Within revM11, CaHfPb₂O₆ [No. 216] is found to have a calculated band gap E_g of 9.78 eV.
Sr₃Rh₇Cu₂ [No. 166] (pressurized to 10 GPa) was studied in r²SCAN, where its volume strain ε_V equals -6.425 %.
WSn₂PtTe₈ [No. 156] was studied in rev-vdW-DF2, where its near-Fermi-level density of states (DOS, window half-width ≈ 0.4 eV) equals 0.651 states/eV per atom.
Within TM, BaAu2Si [P63/mmc] (remark: doubtful: it includes the strain energy of another functional's geometry) is found to have a formation energy from the elements of -0.38 eV per atom.
Ge₂SeTe [No. 8] (ε_biax = +3% in the (001) plane, all other strains zero) was studied in HSE06, where its nearest-neighbor distance averaged over all atoms equals 2.674 Å, its minimum first-shell distance around Se equals 2.599 Å and its largest Se–ligand distance in the first coordination shell equals 3.331 Å.
Within rev-vdW-DF2, ZrTiSe₂Te₂ [No. 164] is found to have a near-Fermi-level density of states (DOS, window half-width ≈ 0.2 eV) of 0.342 states/eV per atom.
MnMo7 [P4/mmm] (+1.6% biaxial strain in the (100) plane, other dimensions held) was studied in PBEsol, where its nearest-neighbor distance averaged over all atoms equals 2.693 Å, its minimum first-shell distance around Mn equals 2.691 Å and its largest Mn–ligand distance in the first coordination shell equals 2.721 Å.
TiBiO₃ [No. 167] was studied in r²SCAN, where its volume per atom equals 12.1 Å3/atom.